DFT results

Task: estimate the HSE result for orthorhombic CaFH₃K₂ [Immm] (+1% biaxial strain in the (001) plane).
Answer: first-shell H bond distance (max.) 2.285 angstrom and lattice strain Δd/d0 of the (001) planes -0.542 %

Q: What does DD-RSH-CAM+SOC give for rhombohedral Al₅Ga₂P₇ [R3m]?
A: The calculated electronic band gap is 2.22 eV.

Task: estimate the r2SCAN+D4 result for rhombohedral Cd₃Mg₂S₃Te₂ [R3m].
Answer: calculated electronic band gap 0.64 eV

Q: What does AM05 give for monoclinic Ag₂O₆PV [C2/m] (+1% biaxial strain in the (010) plane)?
A: The calculated direct gap Eg,dir is 1.911 eV.